Simulation summary

At the PBE level, HfZr2Ti2N5 [C2/m] (-1% biaxial strain in the (001) plane) shows a distance from N to its farthest first-shell neighbor of 2.309 Å and an ε_⊥ (normal to the (001) plane) of 0.659 %.
At the PBE level, monoclinic InScY2N4 [C2/m, #12] (+1% biaxial strain parallel to (100)) shows a distance from N to its farthest first-shell neighbor of 2.453 Å and an ε_⊥ (normal to the (100) plane) of -0.505 %.
According to PBE, monoclinic ordered Sc0.75In0.25N [C2/m, #12] ([001] axis strained uniaxially by -0.75%) has a distance from N to its farthest first-shell neighbor of 2.351 Å and a mean lateral strain ε_lat of 0.149 %.
At the PBE level, orthorhombic AlZr3N [Cmcm, #63] shows a distance from N to its farthest first-shell neighbor of 2.311 Å.